First-principles data

Formula, Space group, Functional, Result
V₂NiGa, No. 123, r2SCAN, absorption of a small sphere in water (400 to 700 nm) 12 μm²/μm³; absorption of a small sphere in water (700 to 1350 nm) 5.3 μm²/μm³
TlBa2BiS5, Cmc21, r²SCAN+rVV10, electron mass (along a) 0.16 m_e; electron mass (along c) 0.23 m_e; electron mass (along b) 0.43 m_e
Sr₃C₃Te, No. 187, r2SCAN, distance to the next valence band 0.00 eV
CaAu₁₂In₆, No. 148, r2SCAN, mean Bader charge (Ca) 1.46 e; mean Bader charge (Au) -0.53 e; mean Bader charge (In) 0.81 e